Calculated properties

* Cl2 Sr1 (space group P-3m1, #164): vdW-DF3-opt2 magnetic moment per atom 0.0 μB/atom
* TlLa2NbO6 (space group C2/m): DFT-HSE06 calculated smallest direct band-gap energy Eg,dir 4.56 eV, volumetric mass density 6.92 g cm⁻³, E_compound − E_competing phases 10 meV/atom
* O13 Sb6 (space group Imm2, #44): DFT-HSE06 calculated VBM–CBM gap 3.2 eV
* Cd3 K8 Li8 S11 (space group P3m1, #156): r2SCAN+rVV10 enthalpy of formation -1.3 eV atom⁻¹
* cubic perovskite CaCoH3: DFT-r2SCAN magnetic moment per atom 0.0 μB/atom
* Ag1 Rb1 Te1 (space group P6_3/mmc, #194): DFT-HSE06 calculated smallest direct band-gap energy Eg,dir 1.32 eV
* CsLi2TaS4 (space group Ama2): DFT-HSE06 calculated smallest direct band-gap energy Eg,dir 3.83 eV
* Cd1 F1 O2 Tl1 (space group R-3m, #166): rev-vdW-DF2 magnetic moment per atom 0.0 μB/atom
* RuSbAs (space group Pmn21): DFT-r2SCAN magnetic moment per atom 0.0 μB/atom
* elpasolite Cs2NaLaCl6 (space group Fm-3m): DFT-r2SCAN volume per atom 33 Å³ per atom
* Be2CrF6 (space group P-1): r2SCAN+U volumetric mass density 2.56 g cm⁻³, E_compound − E_competing phases 38 meV/atom
* O2 Rb1 Tl1 (space group R-3m, #166): DFT-r2SCAN volumetric mass density 7.93 g cm⁻³, E_compound − E_competing phases -64 meV/atom, cohesive energy per atom 3.23 eV atom⁻¹
* Li1 Mg1 Mn3 O12 (space group R3, #146), no spin: DFT-PBE volume per atom 17 Å³ per atom
* MoAs2 (space group C2/m): DFT-r2SCAN calculated VBM–CBM gap 0.0 eV [observed: band gap 0 eV (a metal, no gap)]
* Cl1 Li1 (space group P6_3/mmc, #194), no spin: DFT-r2SCAN volumetric mass density 2.04 g cm⁻³, cohesive energy per atom 3.45 eV atom⁻¹ [observed: Cl1 Li1 (Fm-3m): cohesive energy 689.66 kJ/mol, or 3.5739 eV per atom (standard enthalpy of atomisation at 298 K); Cl1 Li1 (rock salt, Fm-3m): density 2.068 g/cm³ (295 K, X-ray density)]
* Fe6 Li1 N2 Pd1 (space group P4/mmm, #123): DFT-r2SCAN enthalpy of formation -0.2 eV atom⁻¹
* antiperovskite Fe2Ni2N (space group P4/mmm, #123): DFT-r2SCAN maximum local magnetic moment 2.63 μB, magnetization 1.50 T, abs(P(EF)) 59 %, min(E_non-FM) − EFM 97 meV per magnetic atom
* As2 Au1 Cs1 Rb4 (space group R-3m, #166): r2SCAN+rVV10 magnetic moment per atom 0.0 μB/atom
* Cu1 Mn1 Zn1 (space group P-3m1, #164): DFT-r2SCAN magnetic moment per atom 1.3 μB/atom
* Fe1 Ge1 Zn1 (space group P4/nmm, #129): r2SCAN+rVV10 volumetric mass density 7.51 g cm⁻³, cohesive energy per atom 3.57 eV atom⁻¹, DOS at EF 0.322 per eV per atom
* Ce1 Np2 O6 Y1 (space group Pm, #6): DFT-r2SCAN magnetic moment per atom 0.9 μB/atom
* Li2FeCrO4 (space group Pmm2): r2SCAN+U volume per atom 9 Å³ per atom
* Ba1 P4 Ru4 (space group Cmmm, #65): r2SCAN+rVV10 volume per atom 22 Å³ per atom
* Cl2 O2 Rb2 Th1 (space group I4/mmm, #139): DFT-HSE06 calculated smallest direct band-gap energy Eg,dir 5.03 eV, volumetric mass density 4.72 g cm⁻³, E_compound − E_competing phases 261 meV/atom
* Mg1 Ru2 Sb1 (space group Fm-3m, #225): DFT-r2SCAN enthalpy of formation -0.2 eV atom⁻¹
* Lu1 O6 Sb1 Sr2 (space group R-3, #148): DFT-HSE06 calculated smallest direct band-gap energy Eg,dir 5.78 eV, volumetric mass density 6.86 g cm⁻³ [observed: Lu1 O6 Sb1 Sr2 (cubic, Fm-3m): density 6.9 g/cm³]
* Fe1 O5 Sr4 (space group Pmn2_1, #31): r2SCAN+U magnetic moment per atom 0.0 μB/atom
* Cs2Pt (space group Pnma): DFT-HSE06 calculated smallest direct band-gap energy Eg,dir 2.49 eV
* K3MnO4 (space group I-42m): DFT-r2SCAN magnetic moment per atom 0.0 μB/atom
* Ag1 I5 Li4 (space group R3m, #160): HSEsol volume per atom 32 Å³ per atom
* P4 S16 (space group P-1, #2): r2SCAN+D4 effective mass of electrons 3.63 mₑ
* EuNBr (space group C2/m): DFT-r2SCAN volume per atom 24 Å³ per atom